Formula & Case & Theory & Remark & Result \\
\hline
gallium zinc oxide (amorphous, 1 Ga per 5 Zn) & Zn atom (bonded to 4 O; 3.98 Å from the defect) at an O vacancy (charge +2; the missing O was bonded to 4 Zn; nearest metals Zn at 2.1 Å, Zn at 2.4 Å, Zn at 2.6 Å, Zn at 3.0 Å and Ga at 3.2 Å) & LAK on r2SCAN geometries & such values missed their lab check; a learned potential made the glass; includes a lasting rearrangement of the glass & ⁶⁷Zn C_Q 17.2 MHz \\
indium zinc oxide (amorphous, 1 In per 5 Zn) & Zn atom (bonded to 5 O; 3.57 Å from the defect) at an O vacancy (charge 0; the missing O was bonded to 1 In and 3 Zn; nearest metals Zn at 1.6 Å, Zn at 2.1 Å, Zn at 2.3 Å, In at 2.6 Å and Zn at 3.3 Å) & r²SCAN & such values missed their lab check; a learned potential made the glass & ⁶⁷Zn C_Q 8.4 MHz; asymmetry parameter η of the electric field gradient tensor 0.78 \\
amorphous multicomponent oxide with In, Ga and Zn cations in a mole ratio of 2:1:1 & Zn atom (bonded to 4 O; 3.96 Å from the defect) at an O vacancy with one H 2.2 Å away (charge -1; as H on metal; the missing O was bonded to 1 In and 2 Ga; the metals nearest to the vacant site are Ga at 1.0 Å, Ga at 1.8 Å, In at 2.7 Å, In at 3.0 Å and Zn at 3.4 Å) & HSE06 on r2SCAN geometries & such values missed their lab check; a learned potential made the glass; metals trap two of the electrons, and in HSE06 such forms are almost never as stable as charge +1; the sign means little, as η is near 1 & ⁶⁷Zn C_Q -20.4 MHz \\
gallium zinc oxide (amorphous, 1 Ga per 2 Zn) & Zn atom (neighbours O at 1.96, 1.99, 2.04 and 2.17 Å; nearest metal Zn at 3.00 Å; 2.27 Å from the defect) at interstitial H (charge +1; as a hydroxyl; nearest metals Zn at 2.3 Å, Zn at 2.5 Å, Ga at 2.6 Å, Zn at 2.8 Å and Zn at 2.9 Å) & r²SCAN & such values missed their lab check; a learned potential made the glass & ⁶⁷Zn C_Q 23.3 MHz; asymmetry parameter η of the electric field gradient tensor 0.40 \\